DFT results

PBEsol gives hcp Ru asymmetric 22° GB (10 -9 -1 7)/(5 -11 6 7) with interstitial C (101 sites prescreened with a machine-learned potential, this one at rank 96 from the most stable, 0.84 solute atoms per square nanometre) (remark: not checked against measurements) a segregation energy from its most stable site in bulk Ru (negative if bound) of 0.55 eV.